Calculated properties

1. trigonal SnPt2S4Se2 (No. 156), -1.5% uniaxial strain along [1-100]: rVV10 computed energy band gap 0.20 eV